Computed values

With LDA, we obtain for Au1 In1 Ti1 (No. 216) an elastic constant C$_{44}$ of 52.09 GPa, a Poisson's ratio from the Hill-averaged bulk and shear moduli of 0.349, an aggregate compressional wave velocity V$_P$ of 4.369 km s⁻¹, a transverse wave speed c$_T$ in a polycrystalline solid of 2.105 km s⁻¹ and a Debye temperature derived from elastic moduli of 260.0 K.
With MACE-MPA-0 (machine-learned potential), we obtain for Al1 Be1 In1 S4 (No. 82) an elastic constant C$_{44}$ of 37.57 GPa, a maximum zone-centre vibrational frequency of the computational cell of 504.1 cm⁻¹, a Poisson's ratio from the Hill-averaged bulk and shear moduli of 0.285, an aggregate compressional wave velocity V$_P$ of 5.298 km s⁻¹, a transverse wave speed c$_T$ in a polycrystalline solid of 2.907 km s⁻¹ and a Debye temperature derived from elastic moduli of 347.1 K.
Calculations on TaReS3Te (P3m1) with r2SCAN+D3(BJ) (remark: doubtful) yield an elastic constant C$_{44}$ of 12.25 GPa and a Poisson's ratio from the Hill-averaged bulk and shear moduli of 0.312.
With PBEsol, we obtain for In1 Sb1 Se2 (No. 166) an elastic constant C$_{44}$ of 41.58 GPa, a Poisson's ratio from the Hill-averaged bulk and shear moduli of 0.294, an aggregate compressional wave velocity V$_P$ of 3.489 km s⁻¹, a transverse wave speed c$_T$ in a polycrystalline solid of 1.883 km s⁻¹ and a Debye temperature derived from elastic moduli of 211.2 K.
Calculations on Al4 Ga1 N2 P3 (No. 119) with PET-OMat-S (machine-learned potential) yield an elastic constant C$_{44}$ of 78.56 GPa, a Poisson's ratio from the Hill-averaged bulk and shear moduli of 0.270, a Vickers hardness predicted by an empirical model of 8.757 GPa, an aggregate compressional wave velocity V$_P$ of 7.723 km s⁻¹, a transverse wave speed c$_T$ in a polycrystalline solid of 4.333 km s⁻¹ and a Debye temperature derived from elastic moduli of 569.1 K.
Calculations on Ag2 Li2 S4 Ti1 (No. 121) with PET-OMAD-S+D3(BJ) (machine-learned potential) yield an elastic constant C$_{44}$ of 14.76 GPa, a Poisson's ratio from the Hill-averaged bulk and shear moduli of 0.284, an aggregate compressional wave velocity V$_P$ of 3.914 km s⁻¹, a transverse wave speed c$_T$ in a polycrystalline solid of 2.151 km s⁻¹ and a Debye temperature derived from elastic moduli of 269.0 K.
Calculations on Ba1 Hf1 Sb2 (No. 166) with PET-OMat-S (machine-learned potential) yield an elastic constant C$_{44}$ of 41.01 GPa, a Poisson's ratio from the Hill-averaged bulk and shear moduli of 0.270, an aggregate compressional wave velocity V$_P$ of 3.443 km s⁻¹, a transverse wave speed c$_T$ in a polycrystalline solid of 1.933 km s⁻¹ and a Debye temperature derived from elastic moduli of 200.5 K.
With PET-OMat-S (machine-learned potential), we obtain for Al4 As1 P1 Sb2 (No. 156) an elastic constant C$_{44}$ of 27.16 GPa, a Poisson's ratio from the Hill-averaged bulk and shear moduli of 0.272, a Vickers hardness predicted by an empirical model of 4.740 GPa, an aggregate compressional wave velocity V$_P$ of 5.241 km s⁻¹, a transverse wave speed c$_T$ in a polycrystalline solid of 2.934 km s⁻¹ and a Debye temperature derived from elastic moduli of 328.1 K.